cobalt digermanide (CoGe2) in Cmce (+1% uniaxial strain along [010], other dimensions held) was studied in PBEsol, where its density of states within about 0.4 eV of the Fermi level equals 0.417 states/eV per atom, its energy relative to the unstrained cell equals 1.019 meV/atom and its uniaxial stress, positive in tension equals 2.530 GPa.